First-principles data

r2SCAN predicts that Ag2MgSnS4 [P-42m] has a valence-band hole effective mass within the ab plane of 1.2 m_0 and an effective hole mass along the crystallographic c axis of 1.2 m_0.
r2SCAN predicts that NiRh3Ti8 [P4/mmm] has a nearest-neighbour bond length d(Ti–Ni) of 2.62 Å and a nearest-neighbour bond length d(Ti–Rh) of 2.67 Å.
r2SCAN predicts that MnSn2Ti8 [Immm] has a DOS at EF of 0.59 per eV per atom.
r2SCAN predicts that the Mössbauer hyperfine parameters of 99Ru in MoRu3Sc2 [Cmmm] has a ⟨δ⟩ relative to Ru metal of -0.04 mm/s.